Task: estimate the DFT-r2SCAN result for hexagonal aluminum tantalum sulfide (AlTa3S6) (P6_3/mcm).
Answer: PDOS(EF) of aluminum 3p orbitals per eV per atom of Al 0.001, PDOS(EF) of tantalum 5d orbitals per eV per atom of Ta 0.057 and PDOS(EF) of sulfur 3p orbitals per eV per atom of S 0.006

Q: What does DFT-r2SCAN give for monoclinic intermetallic MnRh3Pt (P2_1/m)?
A: The PDOS(EF) of manganese 3d orbitals per eV per atom of Mn is 0.45, the PDOS(EF) of rhodium 4d orbitals per eV per atom of Rh is 1.33 and the PDOS(EF) of platinum 5d orbitals per eV per atom of Pt is 0.70.

Task: estimate the DFT-r2SCAN result for Cu3Au-type Ir3Sc.
Answer: PDOS(EF) of scandium 3d orbitals per eV per atom of Sc 0.58 and PDOS(EF) of iridium 5d orbitals per eV per atom of Ir 0.98

Task: estimate the r2SCAN+rVV10 result for tetragonal Br2ISbYb3 (P4/mmm).
Answer: PDOS(EF) of ytterbium 5d orbitals per eV per atom of Yb 0.013, PDOS(EF) of ytterbium 4f orbitals per eV per atom of Yb 0.22, PDOS(EF) of antimony 5s orbitals per eV per atom of Sb 0.00, PDOS(EF) of antimony 5p orbitals per eV per atom of Sb 0.014, PDOS(EF) of iodine 5p orbitals per eV per atom of I 0.002 and PDOS(EF) of bromine 4p orbitals per eV per atom of Br 0.002